Computed values

an α-In2Se3-type monolayer of AlInTe3 (Te-Al-Te-In-Te from the bottom), relaxed from a polar start, fourfold metal below and sixfold above by HSE06 on r2SCAN+rVV10 geometries (remark: not checked against measurements; another form is lower than the polar one) -> OOP 2D polarization (positive when pointing up) -9.92 pC/m, electrostatic potential step ΔV (upper minus lower vacuum) -1.120 V